Relaxed structures from a DFT study of these cases:
- an As vacancy with added F near the interface of Al2O3 on Ga-terminated GaAs(001)
- an As vacancy near the interface of Al2O3 on Ga-terminated GaAs(001)

They can include metastable forms and reference structures, such as a clean host or a free molecule. Learned potentials proposed many of the starting structures, and made any amorphous part.

A periodic cell (Al56As47FGa56H2O95, charge +1, net moment 1 μB), relaxed in r2SCAN:
257
Lattice="11.3358 0 0 0 11.3358 0 -0.0466 0.1965 31.2178" pbc="T T T"
Ga 8.656 8.693 0.165
Ga 2.573 8.816 0.24
Ga 8.158 2.736 0.266
O 1.727 4.088 0.265
Ga 5.784 5.499 0.327
Ga 0.122 11.249 0.312
Ga 5.265 0.467 0.494
Ga 2.857 2.899 0.987
As 9.805 4.29 1.385
As 1.25 7.151 1.476
As 7.049 7.266 1.486
As 4.093 10.056 1.709
As 9.881 10.06 1.741
As 1.323 1.332 1.912
As 6.954 1.46 1.881
As 4.357 4.444 1.958
Ga 8.445 5.74 2.907
Ga 11.208 2.966 2.983
Ga 2.679 5.842 3.032
Ga 11.281 8.534 3.044
Ga 5.594 8.603 2.998
Ga 8.434 0.044 3.196
Ga 5.688 2.967 3.327
Ga 2.768 11.346 3.291
As 1.308 4.351 4.446
As 9.83 7.127 4.439
As 9.83 1.567 4.504
As 4.143 7.229 4.461
As 6.975 9.961 4.527
As 4.182 1.511 4.606
As 7.119 4.439 4.563
As 1.302 9.926 4.579
Ga 11.239 0.102 5.898
Ga 2.714 2.948 5.923
Ga 5.571 5.804 5.879
Ga 11.246 5.751 5.891
Ga 8.421 8.54 5.89
Ga 5.596 0.077 5.971
Ga 8.457 2.961 5.963
Ga 2.759 8.577 5.966
As 1.309 1.508 7.344
As 7.018 1.528 7.345
As 4.164 4.37 7.307
As 1.32 7.161 7.348
As 6.982 7.18 7.343
As 9.825 10.002 7.302
As 9.858 4.362 7.378
As 4.15 10.015 7.379
Ga 8.442 0.098 8.722
Ga 5.562 2.934 8.725
Ga 2.753 5.762 8.739
Ga 11.237 8.604 8.742
Ga 2.716 0.092 8.775
Ga 11.243 2.918 8.772
Ga 8.404 5.771 8.754
Ga 5.577 8.6 8.759
As 1.339 4.343 10.141
As 7.022 10.031 10.133
As 4.156 1.514 10.159
As 9.824 1.488 10.197
As 6.984 4.34 10.162
As 4.14 7.204 10.175
As 9.813 7.201 10.175
As 1.277 10.021 10.22
Ga 5.618 0.096 11.525
Ga 2.713 2.915 11.548
Ga 5.56 5.768 11.546
Ga 11.27 5.774 11.532
Ga 8.388 2.911 11.576
Ga 2.696 8.586 11.614
Ga 8.408 8.65 11.576
Ga 11.204 0.099 11.681
As 9.876 4.322 12.914
As 4.093 4.375 12.92
As 1.346 1.529 13.039
As 6.914 1.539 13.024
As 1.28 7.15 13.04
As 7.006 7.206 12.969
As 4.191 10.066 12.966
As 9.759 9.993 13.138
Ga 5.216 8.274 14.21
Ga 8.507 5.774 14.27
Ga 2.836 0.153 14.43
Ga 5.447 3.009 14.364
Ga 11.266 2.989 14.424
Ga 2.712 5.695 14.43
Ga 8.388 0.235 14.453
Ga 11.263 8.585 14.522
As 6.988 4.449 15.552
As 1.57 9.952 15.778
As 9.883 1.524 15.855
As 4.055 1.707 15.93
As 9.826 7.066 15.858
As 3.978 7.155 15.913
F 7.001 11.034 15.899
As 1.324 4.313 15.962
Ga 8.259 2.978 16.903
Ga 0.221 0.153 17.003
Ga 5.647 5.801 17.047
Ga 5.812 0.625 17.138
Ga 0.158 5.991 17.352
Ga 8.244 8.066 17.512
Ga 2.334 2.735 17.631
Ga 2.641 8.628 17.727
O 7.028 1.849 17.872
O 0.945 7.675 17.921
H 5.001 4.729 17.993
O 6.674 7.098 17.975
O 1.28 1.223 18.198
O 8.738 3.738 18.474
O 11.202 10.358 18.453
O 4.32 8.36 18.62
O 4.939 11.209 18.575
O 11.293 5.068 18.935
Al 11.148 8.654 18.883
O 2.831 3.891 18.998
O 9.556 7.816 18.969
O 2.39 10.006 19.199
Al 7.573 2.444 19.517
Al 5.831 7.578 19.546
Al 1.136 11.274 19.582
Al 10.063 3.885 19.704
Al 4.095 9.711 19.785
Al 5.259 0.777 20.03
O 6.416 3.779 20.082
Al 4.403 4.049 20.08
Al 1.407 4.747 20.153
O 4.916 6.026 20.205
O 6.964 0.757 20.294
O 9.162 2.317 20.315
O 1.897 6.596 20.303
O 0.369 3.16 20.368
O 7.34 6.895 20.437
O 6.088 9.29 20.401
O 4.381 2.215 20.623
Al 8.9 7.631 20.642
O 0.077 8.632 20.649
Al 7.262 5.181 20.831
O 10.915 11.284 20.775
O 9.077 4.923 20.885
O 1.884 0.871 21.01
Al 3.482 6.677 21.055
O 8.767 9.34 21.099
O 4.322 11.02 21.099
O 3.884 8.423 21.152
Al 7.359 10.483 21.185
O 3.095 4.636 21.281
Al 9.757 1.127 21.362
Al 0.603 7.073 21.45
Al 10.424 9.804 21.611
Al 0.925 2.194 21.692
O 0.337 5.283 21.677
Al 3.445 1.157 21.775
O 9.931 7.13 22.084
O 8.588 0.223 22.218
Al 5.059 9.228 22.268
Al 10.025 5.245 22.428
O 6.776 5.184 22.54
O 10.787 1.832 22.634
O 2.177 2.743 22.837
O 6.489 10.306 22.819
O 3.563 6.548 22.92
Al 2.982 4.469 23.046
O 6.068 7.843 23.042
O 1.075 7.664 23.06
O 6.69 2.092 23.258
O 9.043 3.837 23.327
Al 5.404 6.158 23.341
O 10.77 9.687 23.342
O 4.015 0.821 23.421
Al 7.252 3.773 23.523
O 4.637 4.363 23.621
O 3.748 9.389 23.596
Al 7.676 0.327 23.753
Al 2.668 7.907 23.829
Al 10.676 7.605 23.858
Al 9.862 2.439 24.021
O 10.657 5.808 24.056
Al 7.169 8.827 24.105
O 1.515 0.677 24.288
Al 5.348 1.594 24.268
Al 3.097 10.883 24.447
Al 0.401 10.66 24.49
Al 1.557 2.565 24.629
O 2.04 4.438 24.579
O 8.264 10.17 24.562
O 8.789 7.791 24.695
O 8.772 1.376 24.843
O 11.174 3.068 24.982
O 1.786 9.67 25.019
O 5.302 6.268 25.091
O 6.435 0.476 25.205
O 6.822 4.193 25.165
Al 5.011 4.434 25.414
Al 10.884 4.785 25.429
O 4.68 2.626 25.504
O 2.346 7.171 25.501
Al 9.497 9.377 25.518
O 11.034 8.166 25.592
O 6.125 8.938 25.625
O 10.624 10.773 25.839
O 4.001 11.383 25.926
Al 2.256 5.448 26.044
O 9.398 5.116 26.348
Al 1.349 8.455 26.251
Al 7.8 1.139 26.424
O 2.04 2.293 26.388
Al 5.857 7.32 26.353
Al 5.658 10.508 26.375
Al 8.966 7.085 26.517
Al 3.714 1.714 26.606
Al 7.609 4.556 26.721
O 3.767 4.839 26.663
O 0.637 5.219 26.764
O 7.343 6.49 26.826
O 7.934 2.77 27.046
O 8.877 8.901 27.104
O 4.615 7.219 27.594
Al 10.549 11.084 27.568
O 6.687 11.481 27.614
O 9.082 0.675 27.813
Al 0.872 2.294 27.785
O 6.059 4.511 27.809
O 2.096 9.01 27.773
O 4.832 9.826 27.851
O 0.712 0.549 28.034
O 10.681 3.151 28.004
O 9.949 6.907 28.009
Al 10.404 5.164 28.116
O 4.359 1.665 28.221
Al 4.516 5.522 28.272
Al 9.021 2.642 28.44
Al 3.753 8.524 28.404
O 11.013 9.691 28.521
O 8.637 4.501 28.766
Al 9.66 8.541 28.773
Al 4.835 11.3 28.778
Al 1.43 10.347 28.928
O 1.868 2.833 29.134
O 3.043 5.375 29.134
Al 7.696 11.446 29.223
Al 6.959 4.852 29.299
O 3.031 11.282 29.306
Al 3.145 1.712 29.539
O 0.103 5.341 29.596
O 5.694 6.033 29.734
O 8.425 9.832 29.717
Al 1.718 4.572 29.805
O 8.285 1.838 29.888
O 3.527 8.471 30.086
O 6.012 11.44 30.093
H 10.766 0.95 30.395
O 9.781 7.719 30.481
O 1.173 10.138 30.713
O 6.896 4.216 30.935
O 3.943 1.97 31.065
Ga 10.855 6.256 31.144

A periodic cell (Al56As47FGa56H2O95, charge +1, net moment 1 μB), relaxed in r2SCAN:
257
Lattice="11.3358 0 0 0 11.3358 0 -0.0466 0.1965 31.2178" pbc="T T T"
Ga 8.65 8.694 0.163
Ga 2.566 8.82 0.242
Ga 8.152 2.738 0.267
O 1.734 4.1 0.254
Ga 5.777 5.498 0.329
Ga 0.113 11.252 0.31
Ga 5.258 0.47 0.495
Ga 2.851 2.904 0.985
As 9.796 4.293 1.384
As 1.243 7.155 1.477
As 7.04 7.267 1.481
As 4.083 10.061 1.709
As 9.871 10.063 1.738
As 1.313 1.338 1.906
As 6.946 1.463 1.882
As 4.349 4.446 1.961
Ga 8.433 5.742 2.908
Ga 11.196 2.967 2.984
Ga 2.669 5.844 3.035
Ga 11.27 8.537 3.045
Ga 5.583 8.604 2.996
Ga 8.423 0.043 3.197
Ga 5.677 2.969 3.331
Ga 2.754 11.351 3.289
As 1.296 4.353 4.445
As 9.817 7.129 4.437
As 9.817 1.569 4.502
As 4.131 7.233 4.461
As 6.961 9.96 4.526
As 4.168 1.514 4.606
As 7.107 4.441 4.565
As 1.289 9.931 4.578
Ga 11.222 0.104 5.901
Ga 2.7 2.951 5.925
Ga 5.556 5.807 5.883
Ga 11.232 5.753 5.89
Ga 8.405 8.537 5.892
Ga 5.58 0.075 5.971
Ga 8.443 2.959 5.964
Ga 2.747 8.582 5.967
As 1.293 1.511 7.345
As 7.002 1.523 7.342
As 4.148 4.373 7.308
As 1.305 7.165 7.344
As 6.964 7.183 7.35
As 9.806 10.002 7.3
As 9.844 4.363 7.374
As 4.134 10.019 7.383
Ga 8.414 0.086 8.725
Ga 5.548 2.932 8.722
Ga 2.74 5.772 8.74
Ga 11.224 8.609 8.74
Ga 2.696 0.096 8.781
Ga 11.226 2.922 8.772
Ga 8.386 5.764 8.756
Ga 5.559 8.607 8.771
As 1.323 4.353 10.139
As 4.139 1.519 10.159
As 9.803 1.484 10.186
As 6.962 4.335 10.161
As 4.119 7.208 10.183
As 9.794 7.206 10.166
As 1.265 10.015 10.223
As 7 10.034 10.152
Ga 5.558 0.078 11.546
Ga 2.7 2.928 11.545
Ga 11.244 5.782 11.523
Ga 8.361 2.894 11.564
Ga 5.558 5.791 11.55
Ga 2.708 8.609 11.642
Ga 8.368 8.612 11.587
Ga 11.19 0.102 11.664
As 9.86 4.306 12.896
As 4.081 4.394 12.914
As 1.328 1.536 13.026
As 6.883 1.533 13.027
As 1.253 7.155 13.043
As 6.935 7.23 12.985
As 4.206 10.02 13.004
As 9.724 10.006 13.122
Ga 8.432 5.755 14.175
Ga 2.844 0.153 14.374
Ga 5.425 3.018 14.356
Ga 11.249 2.986 14.414
Ga 2.719 5.73 14.423
Ga 8.367 0.245 14.455
Ga 11.291 8.68 14.482
Ga 5.547 8.608 14.554
As 6.963 4.465 15.554
As 9.872 6.983 15.766
As 1.578 9.988 15.778
As 9.866 1.543 15.856
As 4.045 1.698 15.919
As 1.354 4.282 15.934
As 3.969 7.197 15.87
F 7.097 11.076 16.025
Ga 8.247 3.005 16.909
Ga 0.208 0.17 16.994
Ga 5.543 5.796 17.014
Ga 5.807 0.646 17.139
Ga 0.242 5.946 17.321
Ga 2.347 2.724 17.623
Ga 8.409 7.359 17.559
Ga 2.689 8.559 17.657
O 7.008 1.89 17.887
O 6.668 7.108 17.949
O 0.947 7.653 17.894
H 5.022 4.716 18.03
O 1.275 1.224 18.197
O 11.185 10.353 18.436
O 8.726 3.815 18.466
O 4.36 8.37 18.622
O 4.937 11.212 18.574
O 11.296 5.086 18.929
Al 11.178 8.652 18.855
O 2.831 3.892 18.996
O 9.544 7.814 18.967
O 2.371 9.982 19.18
Al 7.559 2.455 19.525
Al 5.833 7.608 19.561
Al 1.142 11.272 19.562
Al 10.067 3.896 19.69
Al 4.064 9.717 19.77
Al 5.258 0.773 20.029
O 6.415 3.787 20.101
Al 4.408 4.046 20.075
Al 1.415 4.752 20.144
O 4.94 6.046 20.212
O 6.963 0.767 20.296
O 9.174 2.312 20.261
O 1.911 6.603 20.296
O 0.373 3.17 20.359
O 7.371 6.894 20.393
O 6.118 9.296 20.416
O 4.383 2.214 20.619
O 0.05 8.612 20.627
Al 8.909 7.652 20.676
Al 7.267 5.188 20.837
O 10.924 11.29 20.759
O 9.083 4.92 20.888
O 1.889 0.872 20.996
Al 3.496 6.682 21.053
O 3.893 8.431 21.141
O 8.78 9.359 21.095
O 4.319 11.016 21.095
Al 7.367 10.5 21.191
Al 9.764 1.139 21.338
O 3.111 4.647 21.276
Al 0.618 7.073 21.443
Al 10.441 9.816 21.602
Al 0.933 2.198 21.677
O 0.341 5.293 21.667
Al 3.444 1.163 21.774
O 9.923 7.131 22.098
O 8.595 0.245 22.209
Al 5.067 9.249 22.254
Al 10.032 5.245 22.43
O 6.794 5.207 22.544
O 10.789 1.846 22.613
O 2.19 2.743 22.821
O 6.495 10.326 22.819
O 3.571 6.56 22.916
Al 2.999 4.471 23.041
O 1.081 7.673 23.049
O 6.08 7.858 23.031
O 6.697 2.105 23.257
O 9.048 3.843 23.325
Al 5.412 6.174 23.34
O 10.786 9.701 23.328
O 4.025 0.827 23.414
Al 7.256 3.786 23.526
O 4.654 4.376 23.614
O 3.756 9.398 23.585
Al 7.686 0.336 23.75
Al 2.674 7.918 23.825
Al 10.681 7.605 23.859
Al 9.869 2.441 24.011
O 10.671 5.809 24.053
Al 7.174 8.836 24.106
O 1.523 0.683 24.277
Al 5.356 1.599 24.267
Al 3.107 10.89 24.441
O 8.278 10.174 24.549
Al 0.411 10.665 24.486
Al 1.566 2.57 24.621
O 2.053 4.437 24.569
O 8.795 7.795 24.695
O 8.782 1.38 24.838
O 11.181 3.071 24.969
O 1.798 9.674 25.011
O 5.309 6.282 25.088
O 6.445 0.482 25.201
O 6.83 4.207 25.166
Al 5.02 4.444 25.413
Al 10.883 4.785 25.428
O 4.685 2.635 25.497
O 2.348 7.175 25.493
Al 9.504 9.382 25.517
O 11.043 8.178 25.582
O 6.131 8.948 25.623
O 10.632 10.778 25.834
O 4.009 11.393 25.919
Al 2.259 5.451 26.037
Al 1.356 8.462 26.247
O 9.399 5.123 26.342
Al 7.807 1.142 26.422
O 2.043 2.298 26.381
Al 5.861 7.33 26.354
Al 5.663 10.518 26.377
Al 8.964 7.091 26.517
Al 3.719 1.723 26.602
Al 7.613 4.561 26.729
O 3.771 4.847 26.653
O 0.641 5.219 26.756
O 7.344 6.498 26.83
O 7.934 2.774 27.04
O 8.88 8.908 27.1
O 4.616 7.229 27.59
Al 10.553 11.091 27.565
O 6.694 11.485 27.61
O 9.088 0.684 27.806
Al 0.873 2.302 27.779
O 6.054 4.516 27.802
O 2.097 9.018 27.767
O 4.831 9.834 27.847
O 0.715 0.557 28.029
O 10.679 3.159 27.997
O 9.953 6.914 28.003
Al 10.399 5.17 28.115
O 4.358 1.668 28.219
Al 4.51 5.532 28.266
Al 9.02 2.643 28.436
Al 3.752 8.53 28.403
O 11.014 9.697 28.516
O 8.625 4.508 28.751
Al 9.66 8.548 28.773
Al 4.826 11.303 28.783
Al 1.429 10.353 28.928
O 1.87 2.845 29.125
O 3.019 5.401 29.103
Al 7.692 11.45 29.224
Al 6.948 4.852 29.297
O 3.026 11.29 29.304
Al 3.142 1.721 29.537
O 0.093 5.343 29.594
O 5.676 6.026 29.733
O 8.423 9.837 29.711
Al 1.713 4.584 29.796
O 8.28 1.842 29.882
O 3.522 8.484 30.083
O 6.008 11.443 30.091
H 10.759 0.945 30.384
O 9.776 7.723 30.476
O 1.168 10.142 30.711
O 6.891 4.218 30.931
O 3.939 1.976 31.062
Ga 10.849 6.258 31.147

A periodic cell (Al56As47FGa56H2O95), relaxed in r2SCAN:
257
Lattice="11.3358 0 0 0 11.3358 0 -0.0466 0.1965 31.2178" pbc="T T T"
Ga 8.659 8.692 0.162
Ga 2.575 8.815 0.234
Ga 8.158 2.738 0.264
O 1.719 4.077 0.263
Ga 5.787 5.502 0.323
Ga 0.126 11.248 0.311
Ga 5.265 0.464 0.49
Ga 2.857 2.896 0.985
As 9.809 4.288 1.382
As 1.255 7.149 1.472
As 7.055 7.263 1.486
As 4.097 10.051 1.705
As 9.886 10.057 1.738
As 1.327 1.327 1.914
As 6.957 1.457 1.877
As 4.36 4.441 1.952
Ga 8.451 5.737 2.91
Ga 11.211 2.962 2.985
Ga 2.684 5.839 3.032
Ga 11.286 8.53 3.045
Ga 5.599 8.6 3
Ga 8.439 0.042 3.195
Ga 5.691 2.964 3.325
Ga 2.774 11.34 3.292
As 1.314 4.347 4.445
As 9.838 7.122 4.439
As 9.835 1.562 4.504
As 4.149 7.224 4.461
As 6.982 9.958 4.526
As 4.189 1.506 4.605
As 7.124 4.432 4.562
As 1.309 9.919 4.579
Ga 11.245 0.095 5.903
Ga 2.721 2.943 5.926
Ga 11.254 5.745 5.898
Ga 5.578 5.798 5.884
Ga 8.43 8.537 5.893
Ga 5.603 0.073 5.977
Ga 8.463 2.956 5.968
Ga 2.765 8.571 5.972
As 1.318 1.501 7.342
As 7.026 1.521 7.348
As 4.172 4.363 7.308
As 6.992 7.176 7.34
As 9.834 9.995 7.304
As 9.866 4.355 7.379
As 1.329 7.153 7.352
As 4.159 10.008 7.379
Ga 8.452 0.092 8.733
Ga 5.571 2.928 8.736
Ga 2.724 0.085 8.781
Ga 11.253 2.91 8.778
Ga 2.764 5.754 8.751
Ga 8.414 5.769 8.76
Ga 5.587 8.593 8.766
Ga 11.246 8.596 8.754
As 1.348 4.334 10.143
As 7.031 10.022 10.136
As 4.165 1.503 10.162
As 9.837 1.482 10.2
As 6.993 4.34 10.161
As 4.157 7.194 10.179
As 9.82 7.194 10.181
As 1.29 10.014 10.222
Ga 5.628 0.087 11.538
Ga 11.281 5.765 11.544
Ga 2.724 2.906 11.559
Ga 8.404 2.917 11.579
Ga 5.575 5.761 11.567
Ga 2.712 8.578 11.623
Ga 8.412 8.642 11.594
Ga 11.212 0.085 11.692
As 9.882 4.323 12.925
As 4.103 4.362 12.929
As 1.357 1.518 13.042
As 6.933 1.544 13.008
As 1.297 7.143 13.034
As 7.027 7.186 12.989
As 4.206 10.052 12.977
As 9.781 9.974 13.14
Ga 5.23 8.251 14.23
Ga 8.576 5.806 14.332
Ga 2.847 0.142 14.444
Ga 8.401 0.229 14.436
Ga 5.468 3.001 14.376
Ga 11.277 2.986 14.428
Ga 2.711 5.683 14.44
Ga 11.249 8.519 14.552
As 7.003 4.454 15.55
As 9.89 1.516 15.844
As 1.568 9.935 15.768
F 6.972 11.079 15.792
As 4.068 1.696 15.938
As 3.983 7.129 15.923
As 9.752 7.169 15.94
As 1.298 4.33 15.97
Ga 8.254 2.961 16.892
Ga 0.223 0.14 16.998
Ga 5.825 0.586 17.143
Ga 5.671 5.789 17.081
Ga 0.081 6.03 17.349
Ga 2.318 2.742 17.613
Ga 8.029 8.514 17.556
Ga 2.631 8.625 17.727
O 7.03 1.827 17.872
O 0.95 7.683 17.93
H 4.994 4.682 17.991
O 6.645 7.082 17.988
O 1.274 1.226 18.19
O 8.735 3.708 18.472
O 11.207 10.364 18.458
O 4.296 8.352 18.639
O 4.931 11.197 18.586
O 11.286 5.056 18.922
Al 11.137 8.654 18.889
O 2.814 3.887 18.995
O 9.595 7.803 18.988
O 2.389 10.022 19.197
Al 7.573 2.443 19.511
Al 5.829 7.562 19.53
Al 1.13 11.275 19.576
Al 10.055 3.886 19.698
Al 4.078 9.709 19.79
Al 5.255 0.773 20.031
O 6.417 3.778 20.081
Al 4.396 4.054 20.059
Al 1.396 4.747 20.134
O 4.908 6.023 20.212
O 6.959 0.75 20.302
O 9.147 2.328 20.339
O 1.888 6.591 20.295
O 0.355 3.159 20.37
O 6.057 9.281 20.441
O 7.329 6.904 20.459
O 4.378 2.215 20.619
Al 8.901 7.63 20.602
O 0.119 8.667 20.661
Al 7.257 5.188 20.823
O 10.908 11.294 20.78
O 9.072 4.928 20.883
O 1.877 0.874 21.011
Al 3.471 6.678 21.044
O 8.762 9.338 21.107
O 4.316 11.022 21.11
O 3.84 8.428 21.171
Al 7.356 10.476 21.181
O 3.09 4.632 21.273
Al 9.749 1.129 21.366
Al 0.596 7.084 21.436
Al 10.425 9.802 21.602
Al 0.916 2.195 21.687
O 0.339 5.286 21.677
Al 3.439 1.161 21.768
O 9.945 7.142 22.07
O 8.582 0.224 22.226
Al 5.056 9.229 22.248
Al 10.026 5.257 22.414
O 6.768 5.182 22.538
O 10.783 1.831 22.642
O 2.165 2.749 22.836
O 6.49 10.304 22.831
O 3.558 6.537 22.917
Al 2.974 4.475 23.033
O 6.055 7.844 23.047
O 1.076 7.664 23.058
O 6.688 2.095 23.257
O 9.042 3.845 23.33
Al 5.399 6.159 23.329
O 10.759 9.687 23.346
O 4.006 0.833 23.422
Al 7.251 3.776 23.515
O 4.627 4.356 23.619
O 3.749 9.394 23.601
Al 7.668 0.332 23.75
Al 10.677 7.614 23.841
Al 2.674 7.906 23.809
Al 9.857 2.445 24.02
O 10.648 5.817 24.052
Al 7.157 8.843 24.09
O 1.51 0.684 24.288
Al 5.341 1.606 24.261
Al 3.092 10.887 24.442
Al 0.395 10.668 24.483
Al 1.55 2.569 24.62
O 2.033 4.443 24.574
O 8.252 10.182 24.577
O 8.784 7.8 24.69
O 8.765 1.385 24.846
O 11.169 3.071 24.985
O 1.779 9.683 25.019
O 5.297 6.265 25.085
O 6.424 0.486 25.206
O 6.817 4.192 25.161
Al 5.002 4.436 25.405
Al 10.883 4.792 25.418
O 4.678 2.63 25.508
O 2.349 7.178 25.493
Al 9.495 9.38 25.506
O 11.031 8.165 25.589
O 6.119 8.942 25.621
O 10.62 10.777 25.836
O 3.993 11.384 25.928
Al 2.255 5.455 26.032
Al 1.348 8.46 26.237
O 9.397 5.115 26.345
Al 5.854 7.321 26.341
Al 7.793 1.145 26.419
O 2.037 2.297 26.384
Al 5.651 10.511 26.364
Al 8.967 7.091 26.504
Al 3.709 1.715 26.601
Al 7.606 4.56 26.711
O 3.762 4.845 26.662
O 0.636 5.226 26.759
O 7.343 6.494 26.816
O 7.93 2.774 27.049
O 8.881 8.906 27.1
O 4.616 7.221 27.59
Al 10.543 11.082 27.563
O 6.677 11.487 27.614
O 9.075 0.673 27.813
Al 0.87 2.294 27.778
O 6.063 4.517 27.81
O 2.093 9.01 27.765
O 4.833 9.828 27.846
O 0.706 0.549 28.03
O 10.681 3.152 28.002
O 9.946 6.908 28.003
Al 10.407 5.167 28.107
O 4.358 1.672 28.217
Al 4.521 5.524 28.268
Al 9.021 2.648 28.439
Al 3.752 8.528 28.395
O 11.012 9.694 28.522
O 8.644 4.504 28.772
Al 9.66 8.541 28.766
Al 4.845 11.308 28.765
Al 1.43 10.349 28.92
O 1.866 2.83 29.13
O 3.063 5.358 29.153
Al 7.699 11.448 29.217
Al 6.966 4.859 29.297
O 3.033 11.283 29.294
Al 3.145 1.711 29.533
O 0.111 5.345 29.587
O 5.707 6.046 29.732
O 8.423 9.833 29.715
Al 1.721 4.566 29.804
O 8.288 1.84 29.886
O 3.523 8.466 30.076
O 6.014 11.443 30.089
H 10.769 0.951 30.395
O 9.783 7.718 30.476
O 1.178 10.14 30.708
O 6.895 4.216 30.93
O 3.941 1.966 31.061
Ga 10.859 6.254 31.139
